hydroxylated (101) face of α-cristobalite SiO$_{2}$ with 4.9 OH nm⁻² present as single silanols, gain peak (mostly the antisymmetric C-H stretch of CH3 bonded to N; the highest in wavenumber of 3 such) in the infrared difference spectrum (after less before, reacting groups only, field normal to the surface, 20 cm-1 line width) of the step O-H* + HfCp(NMe2)3 → O-Hf(NMe2)3* + CpH, 1.6 nm² cell; r2SCAN+rVV10 (remark: such values missed their lab check in r2SCAN+rVV10; the product may have lower forms); harmonic normal-mode frequency 3078 cm⁻¹